Crystal  Space group  Case  observed  Method  Result
Pd$_{2}$LaCaAs$_{2}$  P$\bar{3}$m1  -  -  PBEsol  elastic modulus C$_{33}$ 97.73 GPa; elastic modulus C$_{44}$ 34.44 GPa; ν (Hill average) 0.313; polycrystalline P-wave velocity 4.376 km/s; polycrystalline shear wave velocity 2.285 km/s; Θ$_{D}$ (elastic) 274.9 K
AlAuS$_{2}$  P6$_{3}$/mmc  -  -  PET-OMat-S (machine-learned potential)  atomic volume 19.9 Å³ per atom
LuLiC$_{2}$O$_{6}$  R$\bar{3}$  +2.4% uniaxial strain along [0001], other dimensions held  -  HSE06  calculated minimum direct band gap 7.088 eV
PbBeS$_{2}$  Pmc2$_{1}$  -  -  vdW-DF3-opt1  electron effective mass 0.53 m_0
GaPtRhMn  F$\bar{4}$3m  on the lattice of MnRhPtAl  -  PBEsol  total magnetic moment per atom 1.13 μB/atom
alpha-Bi$_{2}$SeO$_{5}$  Aem2  -0.8% uniaxial strain along [001]  -  rVV10  ΔE vs. the undeformed cell 0.303 meV atom⁻¹; uniaxial normal stress (compression negative) -0.738 GPa
wurtzite BP  -  -3.6% uniaxial strain along [0001], other dimensions held  unstrained BP (phase not stated): static permittivity = 11 (zero frequency)  SOGGA11  static relative permittivity 9.6
FrK3I4  Cmmm  -  -  HSE06  mass density 3.515 g/cm3; mean nearest-neighbour distance 3.613 angstrom; lattice parameter a 10.46 angstrom; unit cell dimension b 14.75 angstrom; c lattice constant 5.194 angstrom; average distance from the I site to its 6 nearest neighbors 3.689 angstrom
GaAuBi2  R3m  at 1.5 GPa  -  r²SCAN+D4  atomic volume 30.7 Å³ per atom
K2SrO2  P-3m1  -  -  PBEsol  arithmetic mean of the Voigt and Reuss shear moduli 7.53 GPa; polycrystalline Young's modulus (Hill) 18.44 GPa; elastic modulus C$_{11}$ 62.84 GPa; elastic modulus C$_{12}$ 14.71 GPa; elastic modulus C$_{13}$ 3.01 GPa; elastic modulus C$_{33}$ 3.35 GPa
Ta$_{2}$GeC  P6$_{3}$/mmc  -  -  PET-OMat-S (machine-learned potential)  E$_{form}$ -0.52 eV atom⁻¹
PtNiCuAl3  Amm2  -  -  SG4  electronic density of states near the Fermi level (within about 0.2 eV) 0.328 states/eV per atom